DFT results

formula	symmetry	functional	remark	E_mix (ref. Cd4Se3S and Cd4Te3S, both P-43m) [meV/atom]
tetragonal Cd4TeSe2S	P-42m	RPBE	doubtful: it includes the strain energy of another functional's geometry	7.943